When RuCl2(CO)3 on B-precovered Ru(0001) (23.9 B/nm²) (1.59 nm² of surface per periodic cell) is calculated with rev-vdW-DF2 (remark: an adsorbed state may be short-lived; the search may have missed a lower arrangement of the layer), the shortest Ru-B distance (adsorbate Ru, surface B) is 2.28 Å, the shortest Cl-B distance (adsorbate Cl, surface B) is 1.89 Å, the maximum Ru-C bond length within the adsorbate is 1.98 Å, the C–O bond length in the adsorbate is 1.15 Å and the maximum Ru-Cl bond length within the adsorbate is 2.50 Å.